Simulation summary

Calculations on Sb substituting for W in WMoSe4 (space group P-6m2) (1 in 4) with PET-OMat-S (machine-learned potential) (remark: doubtful: it includes the strain energy of another functional's geometry) yield a ΔE_sub of 4.23 eV. Calculations on a gallium-for-silicon substitution (GaSi) (site 3 of 3) in orthorhombic BaSi2 (barium disilicide) (space group Pnma, #62) (1 out of 16) with PBE+D4 (remark: doubtful: it includes the strain energy of another functional's geometry) yield a ΔE_sub of 0.41 eV. As measured, HfO2 (phase not stated) has an electron affinity of 2.5 eV. Calculations on a nanosheet of trigonal HfO2 (hafnium oxide) (space group P-3m1, #164) (2 monolayers) with DFT (LDA) yield a conduction band minimum below the vacuum level of 3.35 eV. With DFT (PBE), we obtain for NbReSi (space group P-62m) a DOS near EF (about ±0.2 eV) of 0.703 states/eV per atom. Calculations on the rock-salt scandium monoselenide(001) surface (5.4 Å thick) with DFT (PBE) yield an E_vac − EF of 3.38 eV. With optB88-vdW, we obtain for orthorhombic Zn4SeS2Te (space group Amm2, #38) a cell volume per atom of 23.8 A^3/atom. Calculations on the trigonal Ga2NP(11-20) surface (space group P3m1, #156) (3.5 Å thick) with DFT (PBEsol) yield a theoretical smallest valence-to-conduction band gap at the same k-point of 2.250 eV. With HSE06@PBE, we obtain for a tin-for-bismuth substitution (SnBi) in rhombohedral LuBiAl2O6 (space group R3, #146) (1 out of 4) (remark: doubtful) a theoretical max. energy gap near EF of 1.574 eV. With DFT (PBE), we obtain for the orthorhombic NbWMo(010) surface (space group Fmm2, #42) (4.5 Å thick) a DOS near EF (about ±0.2 eV) of 1.034 states/eV per atom. With WC, we obtain for a (11-20)-oriented surface of rhombohedral AgInTe2 (silver indium telluride) (space group R3m, #160) (7.0 Å thick) an ionization potential (IP) of 4.94 eV. With DFT (r2SCAN), we obtain for a neutral vacant cadmium site (VCd) (site 2 of 2) in trigonal CdHgZnS3 (space group P3m1, #156) (periodic cell with 36 atoms) (remark: doubtful: the moment doesn't fit the electron count, so bands are partly filled on this k-mesh) a net spin magnetisation per cell of 1.556 Bohr magnetons and a largest local spin magnetic moment μ_spin of 0.223 Bohr magnetons. Calculations on rhombohedral Al7P2As5 (space group R3m, #160) with PBE+D3(BJ) yield a theoretical max. energy gap near EF of 1.369 eV and a theoretical highest occupied to lowest unoccupied eigenvalue gap of 1.369 eV. With PBE+D3(BJ), we obtain for the neutral sodium self-interstitial (Na_i) in orthorhombic NaNO2 (sodium nitrite) (space group Imm2, #44) (periodic cell with 32 atoms) a net spin magnetisation per cell of 0.930 Bohr magnetons and a largest local spin magnetic moment μ_spin of 0.161 Bohr magnetons. With DFT (LDA), we obtain for an antimony-for-tin substitution (SbSn) in rhombohedral SnCSi6 (space group R3m, #160) (1 out of 4) (remark: doubtful: it includes the strain energy of another functional's geometry) a ΔE_sub of 0.31 eV. With PBE+D3, we obtain for a nanosheet of orthorhombic Bi4O4Cl3Br (space group Amm2, #38) (2 monolayers) a theoretical band gap of 2.53 eV. Calculations on cubic Al4Sb3As (space group P-43m, #215) with DFT (LDA) yield a formation energy per atom of -0.25 eV per atom. With WC, we obtain for the (110) surface of L10 NiFe (space group P4/mmm) (5.2 Å film) (remark: doubtful) a spin polarisation in the vicinity of the Fermi level of -57.76 %. With DFT (PBEsol), we obtain for the (11-20) surface of SrAl2Si2 (space group P-3m1) (6.3 Å film) a theoretical band gap of 0.00 eV. Calculations on triclinic ScGaAl6N8 (space group P1, #1) with PW91 (remark: doubtful: it includes the strain energy of another functional's geometry) yield a mixing energy relative to GaAl3N4 and ScAl3N4 in the Cm structure of 5.218 meV/atom. With PET-MAD-S 1.6+D3(BJ) (machine-learned potential), we obtain for the orthorhombic magnesium silicon nitride(010) surface (9.7 Å thick) an E_surf of 2.38 J m-2. With DFT (PBEsol), we obtain for tetragonal CuAl3 (space group P4/mmm, #123) a cell volume per atom of 14.6 A^3/atom. Calculations on a thin (101)-oriented layer of SrNi2As2 (~8 Å thick, indexed on the ordered crystal's axes, outermost As replaced by Sb) with PW91 yield a DOS near EF (about ±0.2 eV) of 0.823 states/eV per atom. Calculations on Ga3Al2PSbAs3 (space group Cm) with DFT (PBE) yield a cell volume per atom of 24.3 A^3/atom. Calculations on the trigonal HgZnS2(11-20) surface (space group P3m1, #156) (5.9 Å thick) with HSE06@PBE yield an ionization potential (IP) of 6.65 eV.